[DFT-r2SCAN] crystalline Rh on amorphous HfSiO4 with 4.5 O/nm² between them (remark: a learned potential made the glass): Φ_m,vac (separated metal slab) = 5.806 eV, unrelaxed work of adhesion = 0.971 J m-2
[DFT-r2SCAN] Bi3Ta/zirconia (remark: a learned potential made the glass): Φ_m,vac (separated metal slab) = 4.049 eV, unrelaxed work of adhesion = 0.498 J m-2
[DFT-r2SCAN] Ti3Sb/zirconia (remark: a learned potential made the glass): Φ_m,vac (separated metal slab) = 3.469 eV, unrelaxed work of adhesion = 2.588 J m-2
[DFT-r2SCAN] crystalline Ta3MoC4/hafnium oxide, with 4.5 interfacial O atoms per nm² (remark: a learned potential made the glass): Φ_m,vac (separated metal slab) = 6.704 eV
[DFT-r2SCAN] largely disordered NiTa on amorphous Al2O3 with 2 O/nm² between them (remark: a learned potential made the glass): Φ_m,vac (separated metal slab) = 4.306 eV, unrelaxed work of adhesion = 2.927 J m-2
[DFT-r2SCAN] La3Si/alumina (remark: a learned potential made the glass): Φ_m,vac (separated metal slab) = 2.624 eV
[DFT-r2SCAN] crystalline Zr3TiN4 on amorphous ZrO2 (remark: a learned potential made the glass): Φ_m,vac (separated metal slab) = 2.401 eV, unrelaxed work of adhesion = 2.497 J m-2
[DFT-r2SCAN] crystalline AlRe/alumina (remark: a learned potential made the glass): Φ_m,vac (separated metal slab) = 4.478 eV, unrelaxed work of adhesion = 2.021 J m-2